First-principles data

dielectric-dependent r²SCAN hybrid on r²SCAN geometries gives the C vacancy at the 60° perfect dislocation in carbon (C) (#227) (Burgers vector 1/2⟨110⟩, line along ⟨110⟩, glide plane (111), core structure: glide set, with a 5/7 ring and its core atoms paired along the line, one defect per 10.1 Å of line) (remark: the same calculation in r2SCAN missed its lab check in Si) an E_b to the dislocation (E_b > 0 attractive), E_F at midgap, q_core = 0, q_bulk = -1 of 4.28 eV. dielectric-dependent r²SCAN hybrid on r²SCAN geometries gives Ti_i at the 90° Shockley partial in silicon (Si) (#227) (Burgers vector 1/6⟨112⟩, line along ⟨110⟩, glide plane (111), core structure: glide set, with the double-period reconstruction, one defect per 15.4 Å of line) (remark: the same calculation in r2SCAN missed its lab check) an E_b to the dislocation (q = +1, E_b > 0 attractive) of 0.42 eV. DFT-r2SCAN gives the N vacancy at the threading screw (c-type) dislocation in gallium(III) nitride (GaN) (#186) (b = [0001], u = [0001], lowest-energy core of those found, linear defect density 1/(10.4 Å)) (remark: this method missed its lab check in Si) a defect–dislocation binding energy at E_F = E_V + 1.02 eV, positive for attraction of 3.02 eV and a defect–dislocation binding energy at E_F = E_V + 2.25 eV, positive for attraction of 4.29 eV. DFT-r2SCAN predicts that F_i at the 90° Shockley partial in germanium (Ge) (#227) (Burgers vector 1/6⟨112⟩, line along ⟨110⟩, glide plane (111), core structure: glide set, with the double-period reconstruction, one defect per 16.1 Å of line) (remark: this method missed its lab check in Si) has a defect–dislocation binding energy at E_F = E_V + 0.02 eV, positive for attraction of 0.64 eV and a defect–dislocation binding energy at E_F = E_V + 0.24 eV, positive for attraction of 0.64 eV. DFT-r2SCAN gives Ga-site Be in the core of the 30° Ga-core Shockley partial in gallium(III) arsenide (GaAs) (#216) (Burgers vector 1/6⟨112⟩, line along ⟨110⟩, glide plane (111), core structure: glide set, with its core atoms paired along the line, one defect per 16.0 Å of line) (remark: this method missed its lab check in Si; includes the potential of a charged line, which depends on the cell) an E_b to the dislocation (E_b > 0 attractive), E_F at midgap, q_core = +1, q_bulk = -1 of 0.14 eV and an E_b to the dislocation (q = -1, E_b > 0 attractive) of -0.10 eV. HSE06 on r²SCAN geometries predicts that Si_i at the 30° C-core Shockley partial in the basal plane of silicon carbide (SiC) (#186) (4H polytype, Burgers vector 1/3⟨1-100⟩, line along ⟨11-20⟩, glide plane (0001), core structure: glide set, with its core atoms paired along the line, one defect per 12.3 Å of line) (remark: the same calculation in r2SCAN missed its lab check in Si; the core shifts or is rebuilt, so it depends on the defects' spacing) has a defect–dislocation binding energy at E_F = E_V + 0.46 eV, positive for attraction of 5.06 eV and a defect–dislocation binding energy at E_F = E_V + 2.39 eV, positive for attraction of 6.93 eV. RPBE on PBEsol geometries gives Ti solute substituting for Ir at the 60° dislocation with Burgers vector 1/2⟨110⟩ in iridium (Ir) (#225) (1/2⟨110⟩(111) slip system, dislocation line along ⟨110⟩, one defect every 8.1 Å along the dislocation) (remark: the same calculation in r2SCAN missed its lab check in other metals) a dislocation binding energy E_b (E_b > 0 means attraction) of 0.38 eV. r²SCAN on PBEsol geometries gives Pt_Ru at the prismatic ⟨a⟩ edge dislocation in ruthenium metal (Ru) (#194) (dislocation with 1/3⟨11-20⟩ Burgers vector on the (1-100) slip plane, line sense along [0001], supercell length 8.5 Å per defect along the line) (remark: this method missed its lab check in other metals) a dislocation binding energy E_b (E_b > 0 means attraction) of 0.57 eV. DFT-PBEsol gives Si_W at the 1/2⟨111⟩ screw dislocation in tungsten (W) (#229) (dislocation with b = 1/2⟨111⟩ lying along ⟨111⟩, defect–image distance 8.2 Å along the line) (remark: the same calculation in r2SCAN missed its lab check) a dislocation binding energy E_b (E_b > 0 means attraction) of 0.79 eV. r²SCAN on PBEsol geometries predicts that Si_Mo at the 1/2⟨111⟩ edge dislocation in molybdenum (Mo) (#229) (1/2⟨111⟩(110) slip system, dislocation line along ⟨112⟩, one defect every 7.7 Å along the dislocation) (remark: this method missed its lab check in other metals) has a dislocation binding energy E_b (E_b > 0 means attraction) of 1.14 eV.